Calculated properties

Calculations on a surface Hf atom (bonded to 6 O, and to O of the adsorbate; 1.4 Å below the adsorbate-free surface's top heavy atom) beside adsorbed atomic O on clean ($\bar{1}$11) face of HfO$_{2}$ in the monoclinic phase (at a coverage of 0.76/nm²) with HSE06 ΔSCF on r2SCAN+rVV10 geometries (remark: its lab check passed, but had no case like this; less sure for a transition metal in a compound) yield a ΔBE(Hf 4f7/2) vs. the substrate peak of 0.33 eV.